DFT results

## As4Be2SiSn in Pc
HSE06 results
computed least direct gap: 1.43 eV
computed band gap with spin-orbit coupling: 0.95 eV

## Na2O6Sr2 in I213
HSE06 results
computed least direct gap: 5.21 eV
computed band gap with spin-orbit coupling: 5.13 eV

## GeIn32S31Sn8 in R3
HSEsol results
computed least direct gap: 1.84 eV
computed band gap with spin-orbit coupling: 1.80 eV
density: 5.03 g/cm³
energy above competing phases: 11 meV/atom

## Hf2ZrO6 (hafnium zirconium oxide) in P42/mnm
HSE06 results
computed least direct gap: 5.52 eV
computed band gap with spin-orbit coupling: 5.52 eV
density: 7.94 g/cm³
energy above competing phases: 39 meV/atom

## F5KOTe in P1
HSE06 results
computed least direct gap: 4.86 eV
computed band gap with spin-orbit coupling: 4.84 eV

## RbLiO (rubidium lithium oxide) in P21/m
HSE06 results
computed least direct gap: 3.17 eV
computed band gap with spin-orbit coupling: 3.15 eV
density: 3.33 g/cm³
energy above competing phases: -3 meV/atom

## Na3ScCl6 in P21/c
HSE06 results
computed least direct gap: 5.65 eV

## Gd2FeN3 (gadolinium iron nitride) in Immm
r²SCAN results
computed least direct gap: 0.95 eV